DFT results

With OFR2, we obtain for orthorhombic BaMgAuSiGe (C2221, orthorhombic) (remark: doubtful: it includes the strain energy of another functional's geometry) an alloy formation enthalpy from the I-4m2 parent compounds BaMgAuSi2 and BaMgAuGe2 of -3.488 meV/atom.
Calculations on Ba2Mg2Au2SiGe3 (C2) with DFT (LDA) (remark: doubtful: it includes the strain energy of another functional's geometry) yield an alloy formation enthalpy from the I-4m2 parent compounds BaMgAuSi2 and BaMgAuGe2 of -1.566 meV/atom.